First-principles data

Crystal	Symmetry	System	expt.	Functional	Remark	Formation energy [eV/atom]
Mg3Cs2N2S	P6/mmm	-	-	PET-OMat-S (machine-learned potential)	-	-0.29
CaGeMoO6	P312	-	-	DFT (PBE)	-	-2.11
AlFeBi2O6	R3	-	-	DFT (PBEsol)	not the ground state	-1.67
SnGe3Si	R3m	-	-	DFT-LDA	-	0.06
rock salt GeSe	Fm-3m	-	GeSe (Pnma): formation enthalpy = -50.3 kJ/mol (298.15 K)	DFT (PBEsol)	-	-0.25
W2Nb2S4Te3Se	-	isolated sheet	-	DFT-LDA	doubtful: it includes the strain energy of another functional's geometry	-0.68
AuCoSi2As2	R3m	-	-	DFT (PBEsol)	-	-0.02
Sn5HfCr4O15	Cm	-	-	PBE+U	-	-2.05
BiKO2	R-3m	-	-	SevenNet-0 (machine-learned potential)	-	-1.36
AlScN2	P3m1	-	-	DFT (PBEsol)	-	-1.51
SnZrSr2O6	Pmm2	-	-	SCAN	doubtful: it includes the strain energy of another functional's geometry	-3.08
SnGaSrH	P3m1	-	-	MACE-MPA-0 (machine-learned potential)	-	-0.49